DFT results

* hydrogen interstitial (H_i) in the vicinity of the SiO2–4H-SiC(11-20) interface, 1.5 Å deep in the 4H-SiC at interface 1, +1 charge state bonded to 1 C + 1 Si, -1 charge state bonded to 2 Si: HSE06 (remark: one site in one model; a metastable level; this method missed its lab check) E(+1/0) − EV in terms of the 4H-SiC valence band edge 2.11 eV, (+1/0) level below EC of 4H-SiC 1.02 eV, (+1/0) charge transition level above the VBM of amorphous SiO2 4.51 eV, (+1/0) charge transition level below the CBM of amorphous SiO2 2.96 eV, E(0/-1) − EV in terms of the 4H-SiC valence band edge 1.81 eV, (0/-1) level below EC of 4H-SiC 1.33 eV